Simulation summary

Within r²SCAN, rhombohedral Na-Y-Zn compound NaYZn17 in R3m is found to have a density of 6.88 g/cm³, an energy above competing phases of 23 meV/atom, a cohesive energy of 1.76 eV/atom and a states at Fermi level of 0.27 per eV per atom. Within r²SCAN, CaAcIn in P63/mmc is found to have a density of 6.03 g/cm³, an energy above competing phases of -48 meV/atom, a cohesive energy of 3.17 eV/atom and a states at Fermi level of 0.16 per eV per atom. Within r2SCAN+rVV10, monoclinic Bi2P4O13 in C2/c is found to have a density of 4.80 g/cm³, an energy above competing phases of -4 meV/atom and a cohesive energy of 5.16 eV/atom. trigonal titanium oxide Ti3O in P312 was studied in r²SCAN, where its density equals 4.90 g/cm³, its energy above competing phases equals 10 meV/atom, its cohesive energy equals 5.74 eV/atom and its states at Fermi level equals 0.52 per eV per atom.